- Ag2InGaS4 (I-4): mBJ calculated E_gap 1.71 eV
- TlGaSSe (P3m1): PBEsol0 (remark: doubtful: the step to a band edge, which was taken from another method's bands, may not hold here) calculated E_gap 1.28 eV
- Tl2Na2PBr (P4mm), on the lattice of Cs2Na2PBr: GW (G0W0@PBE) calculated E_gap 0.87 eV
- MnVN2Br2 (P-6m2), +1.5% biaxial strain in the (0001) plane, other dimensions held: r2SCAN calculated E_gap 0.00 eV